Within RPBE, AlGa5As6 in P31m is found to have a theoretical minimum direct band gap of 0.879 eV.
Within revPBE, Ba2SrHf3O9 in P4/mmm is found to have a theoretical minimum direct band gap of 3.893 eV.
Sc2TiSiO7 in Cm was studied in LAK, where its theoretical minimum direct band gap equals 4.725 eV.
Within DFT-PBE, an ultrathin sheet of WS2 (tungsten disulfide) (in-plane uniaxial ε = +3.2%, ⊥ shortest lattice translation, other dimensions kept constant) is found to have a theoretical minimum direct band gap of 1.637 eV.